Computed values

Compound  Case  Method  Remark  Energy of the saddle point relative to the starting site (without zero-point energy) [eV]
Cl out-diffusion at the Si-terminated C49-TiSi$_2$(021) surface  axes a < c < b, 1.2 Cl atoms/nm², from its most stable site 2.37 to 4.73 Å deep to that up to 2.37 Å deep  r2SCAN+rVV10 on rescaled rev-vdW-DF2 geometries  not checked against measurements; the real surface would probably be partly covered by its own adatoms; metastable, as a structure with a displaced host atom lies over 1 eV lower; the saddle leads to a state with a displaced host atom; not the effective barrier, as the route passes a lower minimum that would trap the atom  0.77